First-principles data

β-Si3N4 in P63/m, As on N's site, charge 0, on the N site with 3 Si at 1.73 to 1.74 Å / DFT (r2SCAN) (remark: such values missed their lab check; the frozen core may make Si's shifts 10 to 20% too large) / mean Si 2p BE shift vs. defect-free bulk in the initial-state approximation (2 atoms 2.2 Å from the defect centre, lower-valued of 2 groups at this distance) -0.39 eV / initial-state Si 2p core-level shift (CLS, binding-energy scale) from pristine bulk for one atom in the shell 2.2 Å from the defect center, higher in value of the shell's 2 site classes -0.14 eV / Si 2p initial-state CLS (binding-energy scale, perfect-crystal reference) of one atom at a distance of 2.9 Å from the defect centre 0.16 eV / initial-state Si 2p core-level binding-energy shift relative to the perfect crystal, averaged over 2 atoms 3.4 Å from the defect center 0.11 eV / initial-state Si 2p core-level binding-energy shift relative to the perfect crystal, averaged over 2 atoms 4.2 Å from the defect center -0.18 eV
clean W(110) surface, reaction FC6H4NH2 → C6H5FN* + H* (by N-H scission), supercell area 1.13 nm², p_gas = 10 Pa / transition-state theory on r2SCAN+rVV10 (remark: this method missed its lab check on sticking probabilities; assumes that the H is carried off) / log10 of net reaction events per site per second at 150 °C, disregarding competing reactions 4.2 / log10 of net reaction events per site per second at 250 °C, disregarding competing reactions 4.3 / log10 of net reaction events per site per second at 350 °C, disregarding competing reactions 4.3 / log10 of net reaction events per site per second at 450 °C, disregarding competing reactions 4.3
GaAu₂Mg in P6₃/mmc, #194, crystal structure from r2SCAN / PBEsol + Boltzmann transport with a constant mean free path (remark: the same calculation in r2SCAN missed its lab check; so anisotropic that a polycrystal's value can lie far from the mean) / normal Hall coefficient at 295 K (low field along a, negative for n-type conduction) 3.77 ×10⁻¹⁰ m³/C / normal Hall coefficient at 295 K in a weak magnetic field parallel to c (negative for n-type conduction) 0.534 ×10⁻¹⁰ m³/C / ordinary Hall coefficient R0 in the weak-field limit at 295 K, averaged over directions (negative for electron-like carriers) 2.69 ×10⁻¹⁰ m³/C
a regular Zn-O bond near the interface of amorphous SiO2 on amorphous InGaZnO4 (model 2), 0.1 Å into the amorphous SiO2 from interface 1, total charge 0, reaction: Zn-O + HF → Zn-F + H-O / r2SCAN+rVV10 + transition-state theory with a kT/h prefactor (remark: one path at one site in one model; may include a change elsewhere in the stack; not checked against measurements) / order of magnitude, log10(k/s⁻¹), of the forward rate with zero-point vibrational energy correction at 125 °C 7.5 / order of magnitude, log10(k/s⁻¹), of the forward rate with zero-point vibrational energy correction at 400 °C 9.9 / log10 of the reverse-reaction rate per second with zero-point vibrational energy correction, 125 °C 1.2 / log10 of the reverse-reaction rate per second with zero-point vibrational energy correction, 400 °C 6.2